We ran DFT-PBEsol on a (0 1 0)-oriented surface of orthorhombic SrZrSe3 (strontium zirconium selenide) [No. 62] (3.9 Å thick film) and found that its surface energy σ is 0.42 J m-2.

We ran DFT-HSE06 on the tetragonal MoRh2Al(1 1 0) surface [No. 123] (9.9 Å thick film) and found that its calculated band gap is 0.00 eV.

We ran DFT-HSE06 on the point defect Ir_Si (site 3 of 4) in 8H-silicon carbide (4.17% Ir substitution) and found that its calculated largest gap near EF is 1.226 eV and its calculated HOMO-LUMO gap is 0.000 eV. Experiment gives undoped SiC (8H, P63mc) a band gap of 2.86 eV (indirect, exciton gap).

When gersdorffite (nickel arsenic sulfide) [No. 198] is calculated with r2SCAN+rVV10, the near-Fermi-level density of states (DOS, window half-width ≈ 0.4 eV) is 0.496 states/eV per atom.